First-principles data

Within HSE06 hybrid DFT, niobium substituting for magnesium in MgO (charge +2, spin 1/2, about D4h symmetry, nucleus: Nb with 6 O at 2.00 to 2.09 Å, part of the defect and with the most spin) (remark: not checked against measurements) is found to have a nuclear quadrupole coupling constant for niobium-93 of -33.2 MHz and a quadrupolar asymmetry parameter η_Q of 0.00.
Within r²SCAN on HSE06 geometries, fluorine substituting for oxygen next to niobium substituting for hafnium in monoclinic HfO2 (charge -1, spin 1/2, on the O site with 3 Hf at a mean 2.08 Å, about C1 symmetry, nucleus: Nb with 6 O at 2.10 to 2.28 Å and 1 F at 2.24 Å, part of the defect and with the most spin) (remark: not checked against measurements; this charge is never the stable one; the sign means little, as η is near 1) is found to have a nuclear quadrupole coupling constant for niobium-93 of 29.1 MHz.
Within r²SCAN on HSE06 geometries, F on O's site next to Nb on Zr's site in monoclinic ZrO2 (P21/c) (charge +1, spin 1/2, on the O site with 3 Zr at a mean 2.09 Å, about C1 symmetry, nucleus: Nb with 6 O at 1.99 to 2.22 Å and 1 F at 2.23 Å, part of the defect and with the most spin) (remark: not checked against measurements) is found to have a nuclear quadrupole coupling constant for niobium-93 of 91.8 MHz.